N₇Si₄SrTm (space group P6₃mc, no. 186) by r²SCAN shifted to the HSE06 gap => refractive index at 589 nm (across c) 2.15, refractive index at 589 nm (along c) 2.16
AcBa₂O₆Sb (space group R3̄, no. 148) by r²SCAN shifted to the HSE06 gap => refractive index at 589 nm (across c) 1.97, refractive index at 589 nm (along c) 1.95
CrI₆Sc (space group P3̄1m, no. 162) by r²SCAN+U+rVV10 shifted to the HSE06 gap => refractive index at 589 nm (across c) 2.64, refractive index at 589 nm (along c) 2.82
LaO₂PuTe (space group I4mm, no. 107) by r²SCAN shifted to the HSE06 gap => refractive index at 589 nm (across c) 2.72, refractive index at 589 nm (along c) 2.51
C22H32S4 (space group P-1) by r²SCAN+rVV10 shifted to the HSE06 gap => refractive index at 589 nm (at 34° from c) 1.67, refractive index at 589 nm (at 14° from b) 1.95, refractive index at 589 nm (at 35° from a) 2.00
C₈H₁₆Cl₅NbO₂ (space group P1̄, no. 2) by r²SCAN+rVV10 shifted to the HSE06 gap => refractive index at 589 nm (at 51° from b) 1.80, refractive index at 589 nm (at 38° from a) 1.85, refractive index at 589 nm (at 14° from c) 1.98
Ga₂STe₂ (space group Cc, no. 9) by r²SCAN+rVV10 shifted to the HSE06 gap => refractive index at 589 nm (nearly perpendicular to the bc plane) 3.00, refractive index at 589 nm (along b) 3.08, refractive index at 589 nm (at 3° from c) 3.14
NdO₄Pa (space group R3̄m, no. 166) by r²SCAN shifted to the HSE06 gap => refractive index at 589 nm (across c) 2.16, refractive index at 589 nm (along c) 2.20
Bi₃CaO₁₃P₃ (space group P2₁/m, no. 11) by r²SCAN shifted to the HSE06 gap => refractive index at 589 nm (at 13° from a) 1.91, refractive index at 589 nm (at 21° from c) 1.96, refractive index at 589 nm (along b) 1.98
Ca2AlMoO6 (space group P21/c) by r²SCAN+U shifted to the HSE06 gap => refractive index at 589 nm (at 45° from c) 1.99, refractive index at 589 nm (at 11° from a) 2.07, refractive index at 589 nm (along b) 2.09
Rb2CrO3 (space group C2/c) by r²SCAN+U shifted to the HSE06 gap => refractive index at 589 nm (at 21° from a) 1.77, refractive index at 589 nm (along b) 1.91, refractive index at 589 nm (at 27° from c) 1.92
CrInSe₃ (space group P2₁/m, no. 11) by r²SCAN+rVV10 shifted to the HSE06 gap => refractive index at 589 nm (at 27° from c) 3.69, refractive index at 589 nm (along b) 4.17, refractive index at 589 nm (at 28° from a) 4.11
Ca₂O₄Sn (space group P4₂/ncm, no. 138) by r²SCAN shifted to the HSE06 gap => refractive index at 589 nm (across c) 1.87, refractive index at 589 nm (along c) 1.88
C₃₂H₃₀N₆O₆V₂ (space group P1̄, no. 2) by r²SCAN+rVV10 shifted to the HSE06 gap => refractive index at 589 nm (at 57° from c) 1.79, refractive index at 589 nm (at 31° from a) 1.87, refractive index at 589 nm (at 25° from b) 2.10
C10H22MgN4O16P4 (space group P-1) by r²SCAN+rVV10 shifted to the HSE06 gap => refractive index at 589 nm (at 36° from a) 1.56, refractive index at 589 nm (at 32° from c) 1.68, refractive index at 589 nm (at 44° from b) 1.70
GaPSe4 (space group P222) by r²SCAN+rVV10 shifted to the HSE06 gap => refractive index at 589 nm (along a) 2.67, refractive index at 589 nm (along b) 2.64, refractive index at 589 nm (along c) 2.50